With rev-vdW-DF2//r²SCAN+rVV10, we obtain for MoO2Cl2 adsorbed on a full inhibitor layer of methanethiol (bound by MeSH → CH3S* + ½ H2; 6.2 per nm²), less one molecule per cell, on clean TiN(100) (1.78 nm² supercell) (remark: not checked against measurements) a molecular E_ads, negative for exothermic adsorption of -1.42 eV.

Calculations on the reaction [C3H4F3S]* + HfCl4 → Cl* + [C3H4F3S]HfCl3 at a full inhibitor layer of CF3C2H4SH (bound by CF3C2H4SH → C3H4SF3* + ½ H2; 6.1 per nm²), less one molecule per cell, on bare W(110) (1.48 nm² cell) with rev-vdW-DF2//r²SCAN+rVV10 (remark: not checked against measurements; the reference layer relaxed to a lower form) yield a ΔE_rxn (separated reactants → adsorbed products) of 0.44 eV and a reaction energy from the separated reactants to the separated products of 1.21 eV.

With optB88-vdW//r²SCAN+rVV10, we obtain for the reaction imidazole → N2C3H3* + H* (by N-H scission) on clean Ru(0001) (1.01 nm² supercell) (remark: r2SCAN+rVV10 missed its lab check on barriers) a ΔE‡ (from the adsorbed state) of 0.77 eV and a TS energy relative to separated reactants of -0.79 eV.

Calculations on the reaction O-H* + HfCl4 → O-HfCl3* + HCl at a full inhibitor layer of trichloro(propyl)silane (bound by Si(nPr)Cl3 + H* → SiC3H7Cl2* + HCl; 2.5 per nm²), less one molecule per cell, on amorphous HfO2 with 6.7 OH per nm² (1.19 nm² cell, gas at 10 Pa) with transition-state theory on optB88-vdW//r²SCAN+rVV10 (remark: not checked against measurements; one patch of a glass that a learned potential made; with estimated vibrations) yield a common logarithm of the net per-site reaction rate in s⁻¹ at 150 °C, competition from other reactions ignored of 2.7, a common logarithm of the net per-site reaction rate in s⁻¹ at 250 °C, competition from other reactions ignored of 4.0 and a common logarithm of the net per-site reaction rate in s⁻¹ at 350 °C, competition from other reactions ignored of 4.1.

Calculations on bis(cyclopentadienyl)nickel adsorbed on a full inhibitor layer of aniline (bound by aniline → C6H6N* + ½ H2; 5.4 per nm²), less one molecule per cell, on clean Cu(111) (10 Pa gas pressure, 1.48 nm² cell) with transition-state theory on r²SCAN+rVV10 (remark: not checked against measurements; with estimated vibrations) yield a log10(equilibrium coverage) of the molecularly adsorbed species at 250 °C, as a fraction of sites and with reactions neglected of -8.2.

With HSE06-D3(BJ)//r²SCAN+rVV10, we obtain for the reaction Co(CO)2* + H2 → Co(CO)(H2)* + CO on amorphous SiO2 with 4.1 OH per nm², carrying the product of O-H* + CoCp(CO)2 → O-Co(CO)2* + CpH (1.45 nm² cell) (remark: not checked against measurements; one patch of a glass that a learned potential made; the precursor's own reaction is doubtful; the slab has a lower form) a ΔE_rxn (separated reactants → adsorbed products) of 0.92 eV, a reaction energy from the separated reactants to the separated products of 1.17 eV and a desorption energy of the gaseous by-product of 0.25 eV.